Computed values

## tetragonal K3VO4 (I-42m, tetragonal), (001) biaxial strain, ε∥ = +2%, ε⊥ = 0
PBEsol results
static k value: 7.2

## CaAg2Te2 (P-3m1)
PBEsol results
remark: doubtful
static k value: 15.4

## hexagonal Al5C3N (P6_3mc, hexagonal), (0001) biaxial strain, ε = -1%
r2SCAN results
static k value: 13.5

## CsAuO2 (Cmcm)
PBEsol results
static k value: 6.7